{"compound": "trigonal silicon dicarbide(11-20) surface", "space_group": "P-3m1", "system": "slab thickness = 4.4 Å", "method": "WC", "remark": "doubtful: it includes the strain energy of another functional's geometry", "γ_surf [J m⁻²]": 2.1}
{"compound": "cubic cesium silicofluoride(110) surface", "space_group": "Fm-3m", "system": "slab thickness = 12.5 Å", "method": "PBE", "remark": "doubtful: it includes the strain energy of another functional's geometry", "γ_surf [J m⁻²]": 0.1}
{"compound": "orthorhombic manganese(II) selenite(100) surface", "space_group": "Pnma", "system": "slab thickness = 6.0 Å", "method": "PET-OMat-S (machine-learned potential)", "remark": "not the ground state", "γ_surf [J m⁻²]": 0.5}
{"compound": "trigonal ZrTiNbN3(11-20) surface", "space_group": "P3m1", "system": "slab thickness = 7.7 Å", "method": "MACE-MPA-0 (machine-learned potential)", "γ_surf [J m⁻²]": 2.1}
{"compound": "anti-CdI2-type dititanium monoxide(10-10) surface", "system": "slab thickness = 5.2 Å", "method": "LDA", "remark": "doubtful: it includes the strain energy of another functional's geometry", "γ_surf [J m⁻²]": 2.9}
{"compound": "rhombohedral ordered Cd0.5Zn0.5Te(11-20) surface", "space_group": "R3m", "system": "slab thickness = 4.5 Å", "method": "PET-OMAD-S (machine-learned potential)", "γ_surf [J m⁻²]": 0.2}
{"compound": "rock-salt HfN", "space_group": "Fm-3m", "system": "(001) surface, 9.1 Å film", "method": "r2SCAN", "γ_surf [J m⁻²]": 1.7}
{"compound": "CaF2", "space_group": "Pmc21", "system": "(010) surface, 8.3 Å film", "measured": "CaF2 (fluorite, Fm-3m): surface energy = 0.45 J/m² (controlled cleavage)", "method": "PBEsol", "γ_surf [J m⁻²]": 0.8}
{"compound": "alpha-gallium sesquioxide(0001) surface", "space_group": "R-3c", "system": "slab thickness = 6.8 Å", "method": "PBE", "γ_surf [J m⁻²]": 0.8}
{"compound": "trigonal Cd2HgS2Te(11-20) surface", "space_group": "P3m1", "system": "slab thickness = 8.6 Å", "method": "PW91", "remark": "doubtful: it includes the strain energy of another functional's geometry", "γ_surf [J m⁻²]": 0.2}
{"compound": "L10 FePt", "space_group": "P4/mmm", "system": "(110) surface, 5.7 Å film", "method": "MACE-MPA-0 (machine-learned potential)", "γ_surf [J m⁻²]": 2.1}
{"compound": "trigonal ordered MgS0.5Se0.5(11-20) surface", "space_group": "P3m1", "system": "slab thickness = 8.3 Å", "method": "PBE", "γ_surf [J m⁻²]": 0.4}